Calculated properties

r²SCAN+U gives V$_{3}$Mn$_{2}$Mg$_{10}$O$_{15}$ (Cm) an angle from collinear of the spiral's nearest spins that turn of 85 °.